Simulation summary

| Formula | Symmetry | System | Theory | Average DOS within approximately ±0.4 eV of the Fermi level [states/eV per atom] |
|---|---|---|---|---|
| ScGeSbSe4 | R3m | neutral Se vacancy (next to 3 Sc), 28-atom cell | rev-vdW-DF2 | 0.347 |
| Pt8Ga | I4/mmm | - | HSE | 0.717 |